Computed values

When a free-standing (112) film of 8 cation layers cut from tetragonal (P42/nmc) HfO2 (indexed on a 3.6 × 3.6 × 5.2 Å cell, with 1 × (O added as a peroxide) on each face per 36 Å² cell) is calculated with one-shot HSE06 on r2SCAN+rVV10 orbitals and geometries (remark: not checked against measurements; the k-mesh can miss a band edge), the bulk-referenced electron affinity (average of the two surfaces) is 1.96 eV.